According to r2SCAN, a (001)-oriented surface of Cu₃AlGeS₅ in P1 has a surface energy γ of 0.5 J m-2. According to r²SCAN+U, perovskite CeVO₃ in Pnma (remark: the magnetic order is undecided) has a total magnetic moment per atom of 0.2 μB/atom. According to PBEsol-1/2, Sr₃SnS₄ in R3m has a direct–fundamental bandgap difference ΔEg (PBEsol-1/2) of 0.00 eV. At the r2SCAN level, ordered Zr₀.₂Ti₀.₈C in I4/m (spin-orbit: if heavy) shows a r2SCAN electron-phonon resistivity at 300 K in the lowest-resistivity direction, including any SOC correction of 16.17 μΩ·cm, a maximum-to-minimum directional resistivity ratio from r2SCAN with any spin-orbit coupling correction of 1.05, a Ziman resistivity ρe-ph at T = 77 K (r²SCAN plus SOC correction, if any) of 0.66 μΩ·cm, a temperature coefficient of resistivity (TCR) due to electron-phonon scattering at 300 K of 0.521 % per K, an electron transport relaxation time τtr at 300 K (Drude model, r2SCAN, incl. any SOC correction) of 23.4 fs and a plasma frequency ωp (r²SCAN, with any spin-orbit correction) of 3.56 eV.